r2SCAN+rVV10 run on ThSb3N in P21/m finished: density ρ = 7.83 g/cm^3, formation energy ΔEcp relative to the most competing phases = 39 meV atom⁻¹, cohesive energy = 4.76 eV per atom, DOS(EF) = 0.13 per eV per atom
DFT-r2SCAN run on Cr9S14 in P6/m finished: density ρ = 2.75 g/cm^3, formation energy ΔEcp relative to the most competing phases = 74 meV atom⁻¹, cohesive energy = 4.11 eV per atom, DOS(EF) = 0.15 per eV per atom
r2SCAN+U+rVV10 run on (20-1)-oriented CuSiO3 surface in C2/m finished: valence band maximum below the vacuum level = 6.90 eV
DFT-r2SCAN run on Rb3Mg2Cl7 in I4/mmm finished: density ρ = 2.80 g/cm^3, formation energy ΔEcp relative to the most competing phases = 0 meV atom⁻¹, cohesive energy = 3.47 eV per atom